Calculated properties

Q: What does MS0 give for the cesium potassium sodium sulfide CsKNa2S2 (P4mm, tetragonal)?
A: The average volume per atom is 28 Å^3/atom.

Task: estimate the PET-OMAD-S (machine-learned potential) result for Sc2CuIn (P4/mmm) (at 1 GPa) (remark: without LO-TO splitting).
Answer: highest phonon wavenumber at q = 0 (without LO–TO splitting) 232 cm⁻¹

Q: What does DFT (PBEsol) give for Au1 B1 O2 (Cc, monoclinic) (remark: doubtful)?
A: The static dielectric constant ε0 is 6.

Q: What does DFT (PBEsol) give for C2 S1 Zr3 (P63/mmc, hexagonal)?
A: The room-temperature resistivity is 18 μΩ·cm.

Task: estimate the PBEsol+DMFT result for the Nb-Ir compound NbIr3 (Pm-3m, cubic).
Answer: largest paramagnetic-state d-shell local moment at long times 0.000 μB, largest equal-time local magnetic moment of any d shell 1.690 μB and mass enhancement m*/m 1.011

Q: What does DFT (PBEsol) give for the hafnium tantalum nitride HfTa2N (P4/nmm, tetragonal) (at 4 GPa)?
A: The wavenumber of the lowest-lying optical phonon at the Brillouin zone centre (negative if imaginary) is 72.48 cm⁻¹.

Q: What does LDA+U give for Sr2Mn2OTe2F2 (I4/mmm) (-1% uniaxial strain along [110])?
A: The largest single-site spin moment (m_max) is 4.475 μB.

Task: estimate the r2SCAN meta-GGA result for Ag3 F1 Se1 (R3, rhombohedral) (on the lattice of Ag3SF).
Answer: avg. NN distance rNN 2.316 angstrom and ⟨dNN⟩ (Se site, 6-fold coordination) 2.595 angstrom

Task: estimate the r2SCAN meta-GGA result for the Ag-Al compound AgAl6 (C2/m, monoclinic).
Answer: ⟨dNN⟩ (Ag site, 12-fold coordination) 2.851 angstrom

Task: estimate the DFT (PBEsol) result for Hg3 Mg2 Se3 Te3 Zn1 (Cm, monoclinic).
Answer: average volume per atom 30 Å^3/atom

Task: estimate the PET-MAD-S 1.6 (machine-learned potential) result for Mo2RhCo (Pmmm) (+2.4% uniaxial strain along [001]).
Answer: wavenumber of the lowest-lying optical phonon at the Brillouin zone centre (negative if imaginary) 117.8 cm⁻¹

Q: What does OFR2 give for half-Heusler HfPtPb (F-43m, cubic)?
A: The electron band mass is 0.74 m0.

Q: What does HISS give for B1 Co2 Sc1 Si1 (Fmm2, orthorhombic)?
A: The average volume per atom is 11 Å^3/atom.

Task: estimate the HSE06 hybrid DFT result for the barium rhodium vanadium oxide Ba2RhVO6 (Fm-3m, cubic).
Answer: computed bandgap energy 1.7 eV

Task: estimate the HSE06 hybrid DFT result for Au6 Cs2 S1 Se3 (Cm, monoclinic).
Answer: computed direct gap Eg,dir 2.412 eV

Task: estimate the r2SCAN meta-GGA result for the Ta-Nb-Mo compound TaNb3Mo4 (Pmmm, orthorhombic) (+0.8% uniaxial strain along [010]).
Answer: lattice parameter along the a axis 3.214 angstrom, cell parameter along the b axis 4.587 angstrom, lattice constant c 9.063 angstrom, mass per unit volume 10.48 g cm⁻³, avg. NN distance rNN 2.775 angstrom and minimum first-shell distance around Mo 2.772 angstrom

Task: estimate the PET-OMAD-S (machine-learned potential) result for the calcium silver antimonide CaAg4Sb2 (R-3m, rhombohedral).
Answer: Voigt–Reuss–Hill shear modulus 16.48 GPa, Young's modulus (Voigt–Reuss–Hill average) 45.36 GPa, elastic modulus C11 121.9 GPa, elastic modulus C12 58.71 GPa, elastic modulus C13 32.76 GPa and elastic modulus C33 80.71 GPa

Q: What does MS1 give for the magnesium zinc oxide Mg3ZnO4 (Cmmm, orthorhombic) (+1.2% biaxial strain in the (001) plane)?
A: The computed direct gap Eg,dir is 3.732 eV.

Q: What does evGW0@r2SCAN give for As1 Ga3 In1 N1 P2 (Pmm2, orthorhombic) (+3% biaxial strain in the (001) plane)?
A: The computed direct gap Eg,dir is 0.748 eV.

Task: estimate the DFT (PBEsol) result for the Ti-Zn-Bi compound TiZnBi (I4/mmm, tetragonal).
Answer: density of states within about 0.2 eV of the Fermi energy 0.650 states/eV per atom, Voigt–Reuss–Hill shear modulus 43.34 GPa, Young's modulus (Voigt–Reuss–Hill average) 109.1 GPa, elastic modulus C11 118.5 GPa, elastic modulus C12 56.42 GPa and elastic modulus C13 49.31 GPa

Task: estimate the RS-DDH result for Cd3 Mg1 Se1 Te3 (Pmm2, orthorhombic).
Answer: computed bandgap energy 1.9 eV

Task: estimate the r2SCAN meta-GGA result for Ca6Si2O (Fm-3m).
Answer: average volume per atom 24 Å^3/atom

Task: estimate the DFT (PBEsol) result for cubic Laves phase NbCr2 (+0.5% biaxial strain in the (001) plane).
Answer: wavenumber of the lowest-lying optical phonon at the Brillouin zone centre (negative if imaginary) 192.8 cm⁻¹

Task: estimate the PBEsol+D3(BJ) result for the sodium lithium indium telluride NaLiIn2Te4 (I-4, tetragonal) (+3% shear strain between [001] and [100]).
Answer: E_strain 0.659 meV/atom and shear stress τ 0.214 GPa

Q: What does PET-MAD-S 1.6 (machine-learned potential) give for Ga2 In2 P1 Sb3 (P3m1, trigonal)?
A: The E_form is -0.2 eV/atom.

Task: estimate the RPA@PBEsol result for the Ru-Co-Ga compound RuCo2Ga (Fm-3m, cubic) (remark: doubtful: it includes the strain energy of another functional's geometry).
Answer: E_form 0.0 eV/atom

Q: What does DFT (PBEsol) give for the titanium tantalum nitride Ti2TaN3 (Immm, orthorhombic) (remark: without LO-TO splitting)?
A: The highest phonon wavenumber at q = 0 (without LO–TO splitting) is 595 cm⁻¹.

Q: What does PBE0 give for LaInCN2O2 (P3m1) (on the lattice of LaYCN2O2)?
A: The computed direct gap Eg,dir is 4.123 eV.

Q: What does HSE06 hybrid DFT give for Br1 Cl2 Na3 (P-3m1, trigonal)?
A: The computed direct gap Eg,dir is 5.496 eV.

Task: estimate the HSE06+D3(BJ) result for Pt3 S4 Se1 Te1 (Cm, monoclinic) (remark: doubtful: it relaxed to a cell whose proportions differ from the given one's by over 8%).
Answer: average volume per atom 19 Å^3/atom

Task: estimate the PET-OMAD-S+D3(BJ) (machine-learned potential) result for Na2BaSiS4 (I-42m).
Answer: wavenumber of the lowest-lying optical phonon at the Brillouin zone centre (negative if imaginary) 64.05 cm⁻¹

Q: What does GW (G0W0@r2SCAN) give for the rubidium silver hydride Rb4AgH5 (R-3m, rhombohedral)?
A: The computed direct gap Eg,dir is 3.029 eV.